First-principles data

formula & space group & system & functional & remark & average outward breathing displacement of the defect's nearest neighbours [angstrom] & maximum host-atom displacement [angstrom] \\
\hline
Rb$_4$SSe & P4/mmm & neutral vacancy on the S sublattice, 48 atoms per supercell & HSE06 & - & 0.184 & 0.184 \\
Ti$_8$C$_3$N$_2$ & C2/m & neutral C-on-N antisite, 26 atoms per supercell & r²SCAN & - & 0.012 & 0.019 \\
CoPdNiSi$_6$ & P3m1 & neutral Pd-on-Co antisite, 36 atoms per supercell & r²SCAN & - & 0.125 & 0.182 \\
Ge3Si2 & I-4m2 & neutral Ge vacancy (site 4 of 4), 30-atom cell & r²SCAN & - & -0.225 & 0.267 \\
TiV$_2$Ru & F$\bar{4}$3m & neutral vanadium-on-Ti antisite, 32 atoms per supercell & r²SCAN & - & -0.033 & 0.046 \\
Ba$_4$Se$_2$IBr & P2/m & neutral vacancy on the I sublattice, 32 atoms per supercell & r²SCAN & - & -0.115 & 0.120 \\
ScNi$_4$Cu & F$\bar{4}$3m & neutral vacancy on the Sc sublattice, 24 atoms per supercell & r²SCAN & - & -0.028 & 0.067 \\
CrRu$_5$Si$_4$ & P4/mmm & neutral vacancy on the Ru sublattice (site 3 of 3), 40 atoms per supercell & r²SCAN & not the ground state & -0.020 & 0.065 \\
In3GaSe3S & R3m & neutral Se vacancy (site 3 of 3), 32-atom cell & r2SCAN+D3(BJ) & - & -0.248 & 0.257 \\
W2Mo2Ir3Pt & Pmm2 & neutral Ir vacancy (site 3 of 3), 32-atom cell & r²SCAN & - & -0.017 & 0.044 \\
Mg$_3$Cd$_2$ZnTe$_6$ & P$\bar{4}$m2 & neutral vacancy on the Cd sublattice, 48 atoms per supercell & r²SCAN & - & -0.151 & 0.164 \\
Ca$_3$MgPd$_8$ & Cm & neutral vacancy on the Pd sublattice (site 4 of 4), 36 atoms per supercell & r²SCAN & - & -0.070 & 0.140 \\
W$_2$MoCrN$_4$ & P$\bar{6}$m2 & neutral vacancy on the N sublattice (next to 3 Cr and 3 W), 32 atoms per supercell & r²SCAN & - & 0.011 & 0.166 \\
Ti4InSnC2 & P-6m2 & neutral Ti-on-In antisite, 32-atom cell & r²SCAN & - & -0.007 & 0.029 \\
Mg$_2$Zn$_3$Se$_3$Te$_2$ & Cm & neutral Te-on-Se antisite (site 3 of 3), 30 atoms per supercell & r²SCAN & - & 0.159 & 0.190 \\
CaScSb & I4/mmm & neutral vacancy on the Sc sublattice, 30 atoms per supercell & PBEsol & - & -0.059 & 0.245 \\